DFT results

compound  symmetry  case  functional  result
Pt3NiSi4  Pm, No. 6  neutral interstitial Ni (Ni_i), 32-atom cell  GGA-PBE  density of states within about 0.4 eV of the Fermi energy 0.269 states/eV per atom
chalcopyrite magnesium germanium phosphide  -  -  GGA-PBEsol  maximum zone-centre vibrational frequency of the computational cell 381.2 cm^-1